OH-terminated amorphous HfO₂ (6.7 OH nm⁻²), reaction O-H* + HfCl4 → O-HfCl3* + HCl at a full inhibitor layer of methanethiol (bound by MeSH + OH* → CH3S* + H2O; 3.3 per nm²), less one molecule per cell,, 1.19 nm² supercell, gas pressure 10 Pa by transition-state theory on rev-vdW-DF2//r2SCAN+rVV10 (remark: not checked against measurements; from a constrained structure, not a true saddle; one patch of a glass that a learned potential made; with estimated vibrations) => log10 of the net turnover frequency in s⁻¹ at 150 °C, neglecting competing reactions 1.7, log10 of the net turnover frequency in s⁻¹ at 250 °C, neglecting competing reactions 2.2, log10 of the net turnover frequency in s⁻¹ at 350 °C, neglecting competing reactions 1.7